Computed values

According to r2SCAN+rVV10, a free-standing (111) film of 5 cation layers cut from polar orthorhombic (Pca21) HfO2 (polar axis c, at -1.5% biaxial strain, bare) (remark: not checked against measurements) has a mean Bader charge of the cations in cation layer 1 from the face the polarization points toward of 2.63 e, a mean Bader charge of the cations in cation layer 2 from the face the polarization points toward of 2.66 e, a mean Bader charge of the cations in cation layer 3 from the face the polarization points toward of 2.66 e, a mean Bader charge of the cations in cation layer 4 from the face the polarization points toward of 2.66 e and a mean Bader charge of the cations in cation layer 5 from the face the polarization points toward of 2.63 e.
According to r2SCAN+rVV10, a free-standing (011) film of 3 cation layers cut from polar orthorhombic (Pca21) ZrO2 (polar axis c, bare, faces named by its polarization as cut) (remark: not checked against measurements; the film left that phase as it relaxed, and what it became depends on the search) has a mean Bader charge of the cations in cation layer 1 from the face the polarization points toward of 2.59 e, a mean Bader charge of the cations in cation layer 2 from the face the polarization points toward of 2.64 e and a mean Bader charge of the cations in cation layer 3 from the face the polarization points toward of 2.59 e.
According to r2SCAN+rVV10, an antipolar Pbca Hf0.5Zr0.5O2 (100) slab in vacuum (4 cation layers) (clean slab, Hf and Zr on alternating planes, indexed to a 10.0 × 5.2 × 5.1 Å bulk cell) (remark: not checked against measurements) has an avg. cation Bader charge, cation layer no. 1 from surface, avg. of both faces of 2.58 e and an avg. cation Bader charge, cation layer no. 2 from surface, avg. of both faces of 2.66 e.